First-principles data

Calculations on a (010)-oriented surface of monoclinic AlGa<sub>5</sub>P<sub>4</sub>As<sub>2</sub> (#8) (5.8 Å thick) with HISS+SOC yield a calculated min. direct gap of 1.446 eV.

Calculations on a (110)-oriented surface of tetragonal YLa<sub>2</sub>Mg (#99) (7.8 Å thick) with PBEsol yield a work function Φ of 3.16 eV.

Calculations on a (10-11)-oriented surface of hexagonal Eu (#194) (11.6 Å thick) with HSE06 yield a net magnetization of 7.75 Bohr magnetons per atom.

With MACE-MPA-0 (machine-learned potential), we obtain for C<sub>N</sub> (site 1 of 7) in monoclinic NbTi<sub>3</sub>Zr<sub>3</sub>N<sub>7</sub> (#8) (1 out of 21) an energy of substitution of 1.37 eV.

Calculations on monoclinic Nb<sub>6</sub>Ti<sub>2</sub>Zr (#12) with EV93 yield a density of states N(E) averaged over approximately E<sub>F</sub> ± 0.2 eV of 1.647 states/eV per atom.

Calculations on Pt2NiZn (P4/mmm) with r2SCAN yield a lattice constant a of 3.916 Å and a cell length c of 3.528 Å.

With r2SCAN, we obtain for the (110) surface of YCrO4 (I41/amd) (5.0 Å film) an E<sub>vac</sub> − E<sub>CBM</sub> of 5.21 eV.

Calculations on monoclinic Sc<sub>3</sub>Y<sub>3</sub>AsS<sub>5</sub> (#8) with mBEEF (remark: doubtful: it includes the strain energy of another functional's geometry) yield a formation energy from the elements of -1.99 eV atom⁻¹.